DFT results

Compound  Space group  System  Theory  Result
ordered AlSb₀.₂₅As₀.₇₅  P4̄3m  -  PET-OMat-S+D3(BJ) (machine-learned potential)  bulk modulus B 67 GPa
AlGa₃PAs₂Sb  Cm  -  GFN1-xTB (tight binding)  bulk modulus B 61 GPa
ZnTlGaO₄  R3m  V_Tl× center, vs. pure elements, 28 atoms/cell  SevenNet-0 (machine-learned potential)  ΔEf 4.98 eV
PbCdSTe(112̄0)  R3m  4.3 Å thick layer  DFT-PBE  CBM depth below vacuum 3.11 eV
cotunnite-type CaH2  Pnma  -  PBE0  calculated largest eigenvalue gap in the neighborhood of the Fermi level 4.865 eV; calculated electronic gap between occupied and empty levels 4.865 eV
ordered InTe₀.₅Se₀.₅  Cm  -  PET-OMat-S+D3(BJ) (machine-learned potential)  atomic volume 32.3 A^3/atom
Sn₃Se₄S₂  P1̄  isolated sheet, 1-layer  r2SCAN+D3(BJ)  calculated bandgap energy 1.36 eV
scheelite-type NaO₄I(001)  -  11.4 Å thick layer  DFT (LDA)  calculated direct band gap 1.959 eV